Simulation summary

With self-consistent phonons (a learned potential corrected by r2SCAN, on DFT's structure as the potential relaxed it when warm), we obtain for chalcopyrite AgGaTe$_{2}$ an onset temperature of phonon stability (SCPH, ML potential corrected to r²SCAN) of 0.0 K, an anharmonicity measure σ^A at 300 K without zero-point motion (SCPH, r2SCAN-corrected potential) of 0.28, a lowest cell-doubling ω$_{static}$ (SCPH, 300 K, r2SCAN-corrected MLP) of 27 1/cm, a lowest static optical phonon frequency at Γ (SCPH, r²SCAN-corrected potential, 300 K) of 27 1/cm, a static frequency of the softest zone-centre optic mode, when that mode is polar, from SCPH at 300 K using an r²SCAN-corrected interatomic potential of 27 1/cm and a lowest static phonon frequency in the supercell at 300 K (SCPH, r2SCAN-corrected potential) of 22 1/cm.